ordered W0.6Mo0.4 in C2/m, no. 12
functional: LDA
electronic DOS in a window of about ±0.2 eV centered on the Fermi energy: 0.534 states/eV per atom

Co1 Pt1, slab model of the (11-20) surface, film thickness ~8 Å, {110}-oriented with respect to the parent cubic axes, Ir in place of the outermost Co
functional: optB88-vdW
electronic DOS in a window of about ±0.2 eV centered on the Fermi energy: 1.393 states/eV per atom
degree of spin polarisation around EF: -27.72 %
highest spin magnetic moment among all atomic sites: 1.798 μB

Cr3S4 in C2/m, (001) surface, 15.5 Å film
functional: PBEsol
remark: not the ground state
electronic DOS in a window of about ±0.2 eV centered on the Fermi energy: 0.517 states/eV per atom
degree of spin polarisation around EF: 21.64 %
highest spin magnetic moment among all atomic sites: 2.602 μB

hcp zinc (0001) surface in P63/mmc, no. 194, 4.9 Å thick film
functional: MS2
electronic DOS in a window of about ±0.2 eV centered on the Fermi energy: 0.278 states/eV per atom

Co1 Ir1 Si4 (11-20) surface in R-3m, no. 166, 5.8 Å thick film
functional: PBE
electronic DOS in a window of about ±0.2 eV centered on the Fermi energy: 0.526 states/eV per atom

C2 Mo1 Si1 (11-20) surface in P3m1, no. 156, 9.3 Å thick film
functional: LDA
electronic DOS in a window of about ±0.2 eV centered on the Fermi energy: 0.384 states/eV per atom

Co2NiSi6 in Immm, (100) surface, 5.7 Å film
functional: PBEsol
electronic DOS in a window of about ±0.2 eV centered on the Fermi energy: 0.494 states/eV per atom

Pb1 Zn1 (110) surface in Pm-3m, no. 221, 10.4 Å thick film
functional: WC
electronic DOS in a window of about ±0.2 eV centered on the Fermi energy: 0.471 states/eV per atom

TaSiC2 in P3m1, (11-20) surface, 9.7 Å film
functional: PBE
electronic DOS in a window of about ±0.2 eV centered on the Fermi energy: 0.307 states/eV per atom

Mo1 Na1 O1 S1 (11-20) surface in R3m, no. 160, 7.6 Å thick film
functional: AM05
remark: doubtful: the cells may differ in a second way, such as a distortion that only some of them made, so their differences needn't come from the stated change
electronic DOS in a window of about ±0.2 eV centered on the Fermi energy: 0.352 states/eV per atom

Nb in Im-3m, (001) surface, 21.5 Å film
functional: r2SCAN
electronic DOS in a window of about ±0.2 eV centered on the Fermi energy: 1.262 states/eV per atom

Ge1 Si1 W1 in Cmmm, no. 65
functional: r2SCAN
electronic DOS in a window of about ±0.2 eV centered on the Fermi energy: 0.132 states/eV per atom

L10 AuCu in P4/mmm, no. 123
functional: PBEsol
electronic DOS in a window of about ±0.2 eV centered on the Fermi energy: 0.306 states/eV per atom
average vF: 10.71 10⁵ m/s

La1 Ni2 Si2, slab model of the (100) surface, thickness: approx. 8 Å, indexing: ordered cell, substitution: Ca for outermost La
functional: PBEsol
remark: doubtful
electronic DOS in a window of about ±0.2 eV centered on the Fermi energy: 0.538 states/eV per atom

4Hc-tantalum diselenide, ultrathin sheet, 4L
functional: LDA
electronic DOS in a window of about ±0.2 eV centered on the Fermi energy: 0.784 states/eV per atom

ordered Cd0.5Zn0.5Sb2 in F222, no. 22
functional: LDA
remark: doubtful
electronic DOS in a window of about ±0.2 eV centered on the Fermi energy: 0.053 states/eV per atom

NbMo2S6 in Cm, sheet, 1 layer
functional: LDA
electronic DOS in a window of about ±0.2 eV centered on the Fermi energy: 0.444 states/eV per atom

Li2Mg4CoAu in R-3m, (11-20) surface, 11.3 Å film
functional: PBEsol
electronic DOS in a window of about ±0.2 eV centered on the Fermi energy: 0.562 states/eV per atom

Hf3Ge2 in P4/mbm, (100) surface, 3.6 Å film
functional: PBE
electronic DOS in a window of about ±0.2 eV centered on the Fermi energy: 1.430 states/eV per atom

Ru2 Ta1 Ti1 (110) surface in P4/mmm, no. 123, 8.7 Å thick film
functional: PBEsol
remark: doubtful
electronic DOS in a window of about ±0.2 eV centered on the Fermi energy: 0.723 states/eV per atom

La1 Zn2 (110) surface in Imma, no. 74, 5.9 Å thick film
functional: PBEsol
electronic DOS in a window of about ±0.2 eV centered on the Fermi energy: 0.836 states/eV per atom

Cu3 Se2 (100) surface in P-421m, no. 113, 9.4 Å thick film
functional: r2SCAN
electronic DOS in a window of about ±0.2 eV centered on the Fermi energy: 0.677 states/eV per atom

Ge1 Ir1 Ru1 Si1 in P4mm, no. 99
functional: LDA
electronic DOS in a window of about ±0.2 eV centered on the Fermi energy: 0.476 states/eV per atom

alpha-zirconium monosilicide (010) surface, 3.8 Å thick film
functional: r2SCAN
electronic DOS in a window of about ±0.2 eV centered on the Fermi energy: 0.487 states/eV per atom

Ag1 In1, slab model of the (100) surface, slab thickness of about 7 Å, surface indexed in the ordered cell
functional: rev-vdW-DF2
electronic DOS in a window of about ±0.2 eV centered on the Fermi energy: 0.493 states/eV per atom

NiAl6 in R-3m, (11-20) surface, 4.2 Å film
functional: LDA
remark: doubtful
electronic DOS in a window of about ±0.2 eV centered on the Fermi energy: 0.618 states/eV per atom

NbWMo in Fmm2, (010) surface, 6.7 Å film
functional: LDA
electronic DOS in a window of about ±0.2 eV centered on the Fermi energy: 1.031 states/eV per atom

palladium ditelluride (PdTe2), slab model of the (10-10) surface, ~10 Å thick, outermost Te replaced by Se
functional: vdW-DF-cx
electronic DOS in a window of about ±0.2 eV centered on the Fermi energy: 0.428 states/eV per atom

ordered TiSi0.5Ge0.5 (110) surface in P2/m, no. 10, 6.8 Å thick film
functional: PBE
electronic DOS in a window of about ±0.2 eV centered on the Fermi energy: 0.805 states/eV per atom

Pb2 Rh1 (101) surface in I4/mcm, no. 140, 6.6 Å thick film
functional: optB88-vdW
electronic DOS in a window of about ±0.2 eV centered on the Fermi energy: 0.569 states/eV per atom

ordered Ta0.5Nb0.5N (11-20) surface in P-6m2, no. 187, 4.4 Å thick film
functional: PBE
electronic DOS in a window of about ±0.2 eV centered on the Fermi energy: 0.736 states/eV per atom

HfVS4 in P2/m, sheet, 4 layers
functional: PBE+D3(BJ)
electronic DOS in a window of about ±0.2 eV centered on the Fermi energy: 0.450 states/eV per atom
degree of spin polarisation around EF: 87.78 %
highest spin magnetic moment among all atomic sites: 1.041 μB